DFT results

Nb5WCo4 [P4/mmm, tetragonal], uniaxial strain ε = +0.75% along [001] / HISS / density of states within about 0.2 eV of the Fermi energy 0.578 states/eV per atom
Ir4AuSn5 [P4/mmm, tetragonal] / GGA-PBEsol (remark: doubtful) / density of states within about 0.2 eV of the Fermi energy 0.610 states/eV per atom
MgCu4P2 [R-3m, rhombohedral], uniaxial strain ε = +2% along [11-20] / GGA-PBEsol / density of states within about 0.2 eV of the Fermi energy 0.148 states/eV per atom / energy relative to the unstrained structure 1.351 meV atom⁻¹ / uniaxial stress (tension positive) 1.774 GPa
GaBiSe2Te [P3m1, trigonal], +1.6% biaxial strain in (0001), no Poisson relaxation / mBEEF / density of states within about 0.2 eV of the Fermi energy 0.038 states/eV per atom
hexagonal close-packed ruthenium, uniaxial strain ε = +1.5% along [11-20] / HSE / density of states within about 0.2 eV of the Fermi energy 0.602 states/eV per atom / average Fermi velocity 8.984 10⁵ m/s
HfZrTaS6 [P3m1, trigonal], keeping the HfZrTaSe6 lattice / DFT-LDA / density of states within about 0.2 eV of the Fermi energy 0.333 states/eV per atom
Co2Pt3 [R-3m, rhombohedral] / r²SCAN / density of states within about 0.2 eV of the Fermi energy 0.993 states/eV per atom / spin polarization near the Fermi level -41.62 % / maximum local spin moment 2.069 Bohr magnetons
MnNiZn6 [Fm-3m, cubic] / r²SCAN (remark: not the ground state) / density of states within about 0.2 eV of the Fermi energy 0.461 states/eV per atom / spin polarization near the Fermi level -18.86 % / maximum local spin moment 3.216 Bohr magnetons
Zr5Cu3 [P4/mmm, tetragonal] / BEEF-vdW / density of states within about 0.2 eV of the Fermi energy 0.808 states/eV per atom
η-AuSn4 [Ccce, orthorhombic], [100]–[010] shear strain: +4.5% / r²SCAN / density of states within about 0.2 eV of the Fermi energy 0.393 states/eV per atom / shearing stress (τ) 0.452 GPa
Cr4PtPd2Ni3 [P4mm] / GGA-PBEsol (remark: not the ground state) / density of states within about 0.2 eV of the Fermi energy 1.214 states/eV per atom / spin polarization near the Fermi level 2.43 % / shear modulus (VRH average) 112.7 GPa / aggregate Young's modulus Y (VRH) 294.5 GPa / elastic stiffness coefficient c11 479.3 GPa / elastic stiffness coefficient c12 102.4 GPa
MoTa2Nb4 [C2/m, monoclinic] / WC / density of states within about 0.2 eV of the Fermi energy 1.153 states/eV per atom
rhombohedral Bi [R-3m], +0.75% uniaxial strain along [11-20] / MGGAC (remark: doubtful: the k-mesh, or the interpolation on it, may be too coarse) / density of states within about 0.2 eV of the Fermi energy 0.052 states/eV per atom
Ti2S3Te [P3m1, trigonal] / HSE06+D3(BJ) / density of states within about 0.2 eV of the Fermi energy 0.227 states/eV per atom
Mg4Pd3Au [R-3m] / optB86b-vdW / density of states within about 0.2 eV of the Fermi energy 0.340 states/eV per atom
HfTiVTe6 [P3m1, trigonal], +1.6% biaxial strain parallel to (0001) / TM / density of states within about 0.2 eV of the Fermi energy 0.575 states/eV per atom / spin polarization near the Fermi level 44.01 % / maximum local spin moment 1.538 Bohr magnetons
HfZrTaSe6 [P3m1, trigonal], -0.5% biaxial strain parallel to (0001) / rev-vdW-DF2 / density of states within about 0.2 eV of the Fermi energy 0.336 states/eV per atom / energy relative to the unstrained structure 0.516 meV atom⁻¹ / mean in-plane stress (negative in compression) -0.656 GPa
Zr3CrIn2C2 [P3m1, trigonal] / r²SCAN / density of states within about 0.2 eV of the Fermi energy 0.259 states/eV per atom / spin polarization near the Fermi level 2.41 % / shear modulus (VRH average) 86.58 GPa / aggregate Young's modulus Y (VRH) 210.2 GPa / elastic stiffness coefficient c11 257.7 GPa / elastic stiffness coefficient c12 63.85 GPa
LaYZn2Ga2 [P-3m1] / GGA-PBEsol / density of states within about 0.2 eV of the Fermi energy 0.548 states/eV per atom
Co2PtMn [Pmmm, orthorhombic] / r²SCAN (remark: not the ground state; doubtful: it relaxed to a cell whose proportions differ from the given one's by over 8%) / density of states within about 0.2 eV of the Fermi energy 0.812 states/eV per atom / average Fermi velocity 2.967 10⁵ m/s / spin polarization near the Fermi level -61.71 % / maximum local spin moment 3.801 Bohr magnetons / local orbital moment on the most magnetic species 0.017 Bohr magnetons
IrAg7 [Fm-3m], at 6 GPa / GGA-PBEsol / density of states within about 0.2 eV of the Fermi energy 0.414 states/eV per atom
nickel germanide [P2_13, cubic], uniaxial strain ε = -1% along [111] / r²SCAN (remark: doubtful: the average over energy may be far from the value at the Fermi level itself, and can even change the other way) / density of states within about 0.2 eV of the Fermi energy 0.381 states/eV per atom
HfTaAg [P4/nmm, tetragonal] / HSE / density of states within about 0.2 eV of the Fermi energy 0.619 states/eV per atom
La4RhAg3 [Pmm2, orthorhombic], -0.75% biaxial strain parallel to (100) / HSE / density of states within about 0.2 eV of the Fermi energy 0.646 states/eV per atom / energy relative to the unstrained structure 0.611 meV atom⁻¹ / mean in-plane stress (negative in compression) -0.463 GPa
Pt3Ag7 [C2/m, monoclinic] / GGA-PBEsol / density of states within about 0.2 eV of the Fermi energy 0.385 states/eV per atom
IrGe [F-43m, cubic] / GGA-PBEsol / density of states within about 0.2 eV of the Fermi energy 0.413 states/eV per atom / average Fermi velocity 7.970 10⁵ m/s / shear modulus (VRH average) 9.41 GPa / aggregate Young's modulus Y (VRH) 27.62 GPa / relative energy E_rel (reference: Pnma structure) 605.1 meV atom⁻¹ / Poisson's ratio (Hill) 0.467
Ru2NiAl [P4/mmm] / PBEsol+SOC / density of states within about 0.2 eV of the Fermi energy 0.937 states/eV per atom
PtAg [R-3m, rhombohedral], -0.5% biaxial strain parallel to (0001) / GGA-PBEsol / density of states within about 0.2 eV of the Fermi energy 0.694 states/eV per atom / average Fermi velocity 5.183 10⁵ m/s / energy relative to the unstrained structure 0.873 meV atom⁻¹ / mean in-plane stress (negative in compression) -1.820 GPa
FeB [P-6m2], +1.5% uniaxial strain along [1-100], other dimensions held / GGA-PBEsol / density of states within about 0.2 eV of the Fermi energy 0.451 states/eV per atom / average Fermi velocity 3.575 10⁵ m/s / energy relative to the unstrained structure 2.707 meV atom⁻¹ / uniaxial stress (tension positive) 7.128 GPa
Ba2IrCuZn4 [Amm2, orthorhombic] / GGA-PBEsol / density of states within about 0.2 eV of the Fermi energy 0.506 states/eV per atom
AgAu2InBi2 [P-4m2, tetragonal] / TM / density of states within about 0.2 eV of the Fermi energy 0.389 states/eV per atom
Nb5Ag [Cmmm, orthorhombic], uniaxial strain ε = +0.8% along [001] / r²SCAN / density of states within about 0.2 eV of the Fermi energy 0.909 states/eV per atom / energy relative to the unstrained structure 0.569 meV atom⁻¹ / uniaxial stress (tension positive) 1.196 GPa